Computed values

ZnF adsorbed on Mo(110) by rev-vdW-DF2 (remark: some starts fell apart, so it may be short-lived) => minimum adsorbate–surface Zn–Mo distance 2.70 Å, minimum adsorbate–surface F–Mo distance 2.05 Å, Zn-F bond length of the adsorbed species 2.16 Å